Calculations on CoCu4 [P42/m] with PBEsol yield a formation energy of 0.11 eV per atom.

With PBEsol, we obtain for orthorhombic Y2Sc2BiTe3 [Cmmm] a formation energy of -1.15 eV per atom.

With MACE-MPA-0 (machine-learned potential), we obtain for W3Cr3C2N4 [P3m1] a formation energy of -0.11 eV per atom.

Calculations on tetragonal Sr2Ti2O5 [P4/mmm] with HSE06 yield a formation energy of -2.99 eV per atom.

With PBEsol, we obtain for orthorhombic TiNbRh6Ga4 [Cmmm] a formation energy of -0.70 eV per atom.

Calculations on Ruddlesden–Popper K3Cd2F7 with WC yield a formation energy of -2.45 eV per atom.

Calculations on cubic Cs3PoF [Pm-3m] with HSE06 yield a formation energy of -1.74 eV per atom.

With PBEsol, we obtain for orthorhombic Hf2Co3NiSi4 [C222] a formation energy of -0.82 eV per atom.

With r²SCAN, we obtain for trigonal Ga6P3AsSb2 [P3m1] a formation energy of -0.34 eV per atom.

Calculations on orthorhombic TiNiAl4 [F222] with MS1 (remark: doubtful: it includes the strain energy of another functional's geometry) yield a formation energy of -0.26 eV per atom.

Calculations on tetragonal TaRu5CoAl5 [I-4m2] with rSCAN (remark: doubtful: it includes the strain energy of another functional's geometry) yield a formation energy of -0.72 eV per atom.

With PBEsol, we obtain for orthorhombic Na2SnCl4 [Cmmm] a formation energy of -1.49 eV per atom.

Calculations on monoclinic Au8Zn2Al [C2/m] with r²SCAN yield a formation energy of -0.18 eV per atom.

With PET-MAD-S 1.6 (machine-learned potential), we obtain for rhombohedral TaWTi3C5 [R3m] a formation energy of -0.80 eV per atom.

With HSE06, we obtain for InGaAs2 [Imma] (remark: doubtful: it includes the strain energy of another functional's geometry) a formation energy of -0.04 eV per atom.

Calculations on SnGe3Te4 [R-3m] with N12 yield a formation energy of -0.09 eV per atom.

With r²SCAN, we obtain for rhombohedral Al5N3PAs [R3m] a formation energy of -0.87 eV per atom.

Calculations on rhombohedral Ta7Ag6 [R-3m] with MACE-MPA-0 (machine-learned potential) yield a formation energy of 0.43 eV per atom.

With r²SCAN, we obtain for orthorhombic Zn5CuSiO8 [Immm] a formation energy of -1.70 eV per atom.

Calculations on monoclinic TaW5 [C2/m] with PBEsol yield a formation energy of -0.07 eV per atom.

Calculations on HfTi2Cr2N5 [R-3m] with PET-OMat-S (machine-learned potential) (remark: not the ground state) yield a formation energy of -1.25 eV per atom.

With WC, we obtain for monoclinic Y6ScGaN8 [P2/m] (remark: doubtful: it includes the strain energy of another functional's geometry) a formation energy of -1.64 eV per atom.

Calculations on tetragonal PbAgTeF [P4/nmm] with SOGGA yield a formation energy of -0.95 eV per atom.

Calculations on orthorhombic La2AgAuSn4 [Amm2] with WC (remark: doubtful: it includes the strain energy of another functional's geometry) yield a formation energy of -0.54 eV per atom.